Task: estimate the DFT (PBEsol) result for Pu2Ir3Rh3B4 (space group P6/mmm) (2 + 2 superlattice).
Answer: density of states within about 0.4 eV of the Fermi level 1.062 states/eV per atom, spin polarisation near the Fermi level 74.46 % and largest spin moment on one atom 4.827 μB

Task: estimate the DFT (r2SCAN) result for Mg2Cd4AlGa (space group Amm2, no. 38) (periodic 1/1 multilayer) (remark: doubtful: the cells may differ in a second way, such as a distortion that only some of them made, so their differences needn't come from the stated change).
Answer: density of states within about 0.4 eV of the Fermi level 0.283 states/eV per atom

Q: What does optB88-vdW+U give for Gd2SbO2 (space group I4/mmm, no. 139)?
A: The density of states within about 0.4 eV of the Fermi level is 0.143 states/eV per atom, the spin polarisation near the Fermi level is -0.43 % and the largest spin moment on one atom is 6.843 μB.

Task: estimate the hybrid DFT (HSE06) result for PtAuAl (space group Cmme, no. 67) (periodic 2/2 multilayer).
Answer: density of states within about 0.4 eV of the Fermi level 0.223 states/eV per atom, shear modulus (Hill average) 30.36 GPa, Young's modulus (Hill average) 85.89 GPa, Poisson's ratio (Hill average) 0.415, longitudinal speed of sound in a polycrystal 3.732 km/s and transverse speed of sound in a polycrystal 1.424 km/s

Task: estimate the rev-vdW-DF2 result for TaPtSe4 (space group P-3m1, no. 164) (periodic 2/2 multilayer).
Answer: density of states within about 0.4 eV of the Fermi level 0.369 states/eV per atom

Q: What does v2-sregTM give for TaWCo8Cu2 (space group P-4m2, no. 115) (periodic 1/1 multilayer)?
A: The density of states within about 0.4 eV of the Fermi level is 1.393 states/eV per atom.

Q: What does rev-vdW-DF2 give for Cu3Ru3Ir2 (space group P-6m2, no. 187) (periodic 1/1 multilayer)?
A: The density of states within about 0.4 eV of the Fermi level is 1.223 states/eV per atom.

Q: What does HISS give for TaZn3 (space group P-6m2, no. 187)?
A: The density of states within about 0.4 eV of the Fermi level is 0.356 states/eV per atom.

Q: What does HISS give for Zr2PtCo3Si2Ge2 (space group Pm) (2 + 2 superlattice)?
A: The density of states within about 0.4 eV of the Fermi level is 0.282 states/eV per atom.

Task: estimate the hybrid DFT (HSE06) result for B2 IrAl (space group Pm-3m).
Answer: density of states within about 0.4 eV of the Fermi level 0.191 states/eV per atom

Q: What does hybrid DFT (HSE06) give for LaYOs4 (space group F-43m) (1 + 1 superlattice)?
A: The density of states within about 0.4 eV of the Fermi level is 0.793 states/eV per atom.

Task: estimate the DFT (PBEsol) result for Sc4Au2TlCd (space group P4/mmm, no. 123) (periodic 2/2 multilayer).
Answer: density of states within about 0.4 eV of the Fermi level 0.897 states/eV per atom

Task: estimate the DFT (PBEsol) result for La2Rh2B2CN (space group P4mm, no. 99) (periodic 1/1 multilayer).
Answer: density of states within about 0.4 eV of the Fermi level 0.359 states/eV per atom

Task: estimate the hybrid DFT (HSE06) result for La2Au2AlInGa4 (space group Pmm2) (2 + 2 superlattice).
Answer: density of states within about 0.4 eV of the Fermi level 0.228 states/eV per atom

Q: What does hybrid DFT (HSE06) give for Fe6SiGe (space group P-4m2) (2 + 2 superlattice)?
A: The density of states within about 0.4 eV of the Fermi level is 0.271 states/eV per atom, the spin polarisation near the Fermi level is -43.91 % and the largest spin moment on one atom is 3.026 μB.

Task: estimate the MS0 result for LiAu2 (space group Fd-3m, no. 227).
Answer: density of states within about 0.4 eV of the Fermi level 0.243 states/eV per atom